{"compound": "Mg2Hg2SSe3", "space_group": "P3m1", "method": "DFT (PBEsol)", "shear modulus (Hill average) [GPa]": 14.29, "Young's modulus (Hill average) [GPa]": 39.23, "elastic constant C11 [GPa]": 72.19, "elastic constant C12 [GPa]": 45.41, "elastic constant C13 [GPa]": 37.07, "elastic constant C33 [GPa]": 77.97}
{"compound": "Sc3AsSeS", "space_group": "Imm2", "method": "SevenNet-0 (machine-learned potential)", "shear modulus (Hill average) [GPa]": 32.35, "Young's modulus (Hill average) [GPa]": 85.57, "Poisson's ratio (Hill average)": 0.323, "longitudinal speed of sound in a polycrystal [km/s]": 5.247, "transverse speed of sound in a polycrystal [km/s]": 2.685, "elastic Debye temperature [K]": 331.1}